{"compound": "amorphous In-Ga-Zn-O (In:Ga:Zn = 2:3:1)", "system": "O atom (bonded to 1 In and 2 Ga; 2.42 Å from the defect) at interstitial H (charge -1; as H on metal; nearest metals Zn at 1.7 Å, Ga at 2.0 Å, In at 2.2 Å, In at 2.3 Å and Zn at 2.9 Å)", "method": "HSE06 on r2SCAN geometries", "remark": "such values missed their lab check; a learned potential made the glass; usually not the lowest form at this charge", "¹⁷O QCC (C_Q) [MHz]": 4.82}
{"compound": "non-crystalline Ga-Zn oxide of metal composition Ga:Zn = 1:2", "system": "O atom (bonded to 4 Zn; 3.53 Å from the defect) at interstitial H (charge -1; as H on metal; nearest metals Zn at 1.7 Å, Zn at 1.8 Å, Zn at 1.9 Å, Zn at 2.6 Å and Zn at 3.3 Å)", "method": "HSE06 on r2SCAN geometries", "remark": "such values missed their lab check; a learned potential made the glass; usually not the lowest form at this charge", "¹⁷O QCC (C_Q) [MHz]": -2.80}